sapphire (Al2O3), point defect La_Al, charge +2, spin 1, about C1 symmetry, nucleus: Al with 6 O at 1.78 to 2.07 Å, 2.0 Å from the atom with the most spin, mean of 2 alike
functional: HSE06
remark: the isotropic part lacks core polarization
²⁷Al Fermi contact coupling A_iso: -6.52 MHz
²⁷Al dipolar hyperfine coupling b (A_∥ = a_iso + 2b): -0.30 MHz

w-AlN, (Vac_Al–H_i) defect complex, charge 0, spin 1, about Cs symmetry, nucleus: Al with 4 N at 1.83 to 1.92 Å, 3.15 Å from the atom with the most spin, mean of 2 alike
functional: HSE06
remark: the isotropic part lacks core polarization
²⁷Al Fermi contact coupling A_iso: -4.32 MHz
²⁷Al dipolar hyperfine coupling b (A_∥ = a_iso + 2b): -0.24 MHz